Computed values

Formula, System, Theory, Remark, "q(EF = E_VBM), 4H-SiC [e]", Equilibrium defect charge with EF aligned to the bottom of the conduction band of 4H-SiC [e]
interstitial H near the interface of SiO2 on 4H-SiC(1-100), "1.8 Å into the 4H-SiC from interface 2, bonded to 1 Si at charge +1, bonded to 1 Si at charge -1", HSE06, one site in one model; shallow levels aren't counted; includes a wider rearrangement of the stack; involves a charge that breaks a bond of the interface's own; the defect moves or rebonds away from this site, 1, -1